{"formula": "the reaction HCO* → CO* + H* on Co/Si-terminated CoSi2(110)", "xc": "rev-vdW-DF2", "remark": "the saddle is mainly another motion than the bond's breaking", "d(C–H) at the transition state for the bond being cleaved [Å]": 1.13, "magnitude of the TS imaginary frequency with the slab atoms held fixed [cm^-1]": 129, "net atomic Bader charges summed over the adsorbate in the transition state [e]": -0.37, "zero-point energy contribution to the forward activation barrier [eV]": -0.07}